Within r2SCAN, AgRhS2 in R-3m is found to have a polaron-renormalised hole mass of 1.2 mₑ. Within r2SCAN+rVV10 and r2SCAN, the magnesium cadmium telluride MgCd4Te5 in R3m, No. 160 is found to have a polaron-renormalised hole mass of 0.84 mₑ. pyrochlore Hf2La2O7 was studied in r2SCAN, where its polaron-renormalised hole mass equals 2.8 mₑ. Within r2SCAN+rVV10 and r2SCAN, Cd2HgSe2S in Cmc21, No. 36 is found to have a polaron-renormalised hole mass of 0.98 mₑ. Within r2SCAN+rVV10 and r2SCAN, 1T-ZrSe2 is found to have a polaron-renormalised hole mass of 0.90 mₑ. Within r2SCAN+rVV10 and r2SCAN, BaHBr in P4/nmm, No. 129 is found to have a polaron-renormalised hole mass of 2.7 mₑ. Within r2SCAN, the hafnium palladium gallium antimonide Hf2Pd2GaSb in I-42d, No. 122 is found to have a polaron-renormalised hole mass of 0.70 mₑ. AlCuTeSe in Cc, No. 9 was studied in r2SCAN, where its polaron-renormalised hole mass equals 0.53 mₑ. Within r2SCAN+rVV10 and r2SCAN, In2BaTe2S2 in Cccm, No. 66 is found to have a polaron-renormalised hole mass of 1.5 mₑ. Within r2SCAN, InP4N7 in Pmn21, No. 31 is found to have a polaron-renormalised hole mass of 5.3 mₑ. GeP2S6 in R3, No. 146 was studied in r2SCAN+rVV10 and r2SCAN, where its polaron-renormalised hole mass equals 2.8 mₑ. Within r2SCAN, Ga2Cu2TeS3 in C2, No. 5 is found to have a polaron-renormalised hole mass of 0.59 mₑ. Within r2SCAN+rVV10 and r2SCAN, the zinc indium aluminum selenide ZnInAlSe4 in I-4, No. 82 is found to have a polaron-renormalised hole mass of 0.88 mₑ. Al2Ag2TeSe3 in C2, No. 5 was studied in r2SCAN+rVV10 and r2SCAN, where its polaron-renormalised hole mass equals 0.65 mₑ. Within r2SCAN, ZnBeGe2As4 in I-4, No. 82 is found to have a polaron-renormalised hole mass of 0.31 mₑ. Within r2SCAN, the gallium aluminum phosphide GaAl4P5 in Imm2, No. 44 is found to have a polaron-renormalised hole mass of 0.59 mₑ.